DFT results

crystal  symmetry  system  functional  remark  result  experimental value
tungsten disilicide  -  (4 3 -1) face, C11b-type, unreconstructed (110) vicinal, most stable edge termination (PBEsol, chemical potentials at midpoint), lowest-coordinated atom Si (CN = 5), stoichiometric step  r²SCAN+rVV10 on rescaled PBEsol geometries  not checked against measurements  work function 4.44 eV  -
Pt(111) under 3% of biaxial tension  -  -  RPBE  the program warned about an electronic state  work function 5.46 eV  -
molybdenum monocarbide  P-6m2  (10-10) slab, WC prototype, 17.7 Å slab, stepped termination, in-plane cell 5.64 × 5.82 Å  r2SCAN meta-GGA  -  work function (the lower of its 2 distinct values) 4.92 eV; work function (the higher of its 2 distinct values) 5.22 eV  -
iridium  Fm-3m  (13 11 -1) face, vicinal to (110), no surface reconstruction  GGA-PBEsol  not checked against measurements  work function 5.04 eV  -
Co  P63/mmc  (10-11) surface, unreconstructed, terrace ending in a close pair of planes  RPBE on rescaled PBEsol geometries  not checked against measurements  work function 4.58 eV  Co (phase not stated): work function 5 eV (clean surface in vacuum)
PdSi  Pnma  (100) surface, MnP-type structure, axes b < a < c, 16.7 Å slab, relaxed in the 1×1 cell, a corrugated cut whose sides interlock by 0.03 Å, with Pd outermost on both sides  r2SCAN meta-GGA  -  work function 5.11 eV  -
titanium diboride  P6/mmm  (10-11) slab, AlB<sub>2</sub>-type, slab thickness 16.3 Å, relaxation in 1×1 periodicity, cleavage plane between layers 1.36 Å apart, B outermost on each face  r2SCAN meta-GGA  -  work function 4.53 eV  TiB2 (P6/mmm): work function 3.88 eV (thermionic constant term, thermionic emission)
TiN  Fm-3m  (7 11 9) surface, unreconstructed, vicinal to Ti-ended (111), lowest-energy edge termination in PBEsol at midway chemical potentials, whose least coordinated atom is Ti with 3 neighbours, with 1 more N atom per period than the crystal and its terraces would have  RPBE on rescaled PBEsol geometries  not checked against measurements  work function 4.04 eV  -
scandium  P6<sub>3</sub>/mmc  (11-20) slab, slab thickness 16.7 Å, relaxed 1×1 surface cell, interlayer spacing at the cut 1.67 Å  r2SCAN meta-GGA  a lower, probably false magnetic state was set aside  work function 3.22 eV  Sc (hcp, P63/mmc): work function 3.5 eV